Calculated properties

We ran DFT (r2SCAN) on ZnScCrS$_4$ (space group Imma) and found that its modulus of elasticity in shear is 39.6 GPa, its modulus of elasticity is 103 GPa, its lateral contraction ratio ν is 0.30, its ρ$_{calc}$ is 3.58 g cm⁻³, its bulk modulus of elasticity is 86.5 GPa and its universal anisotropy factor A$_U$ is 0.26.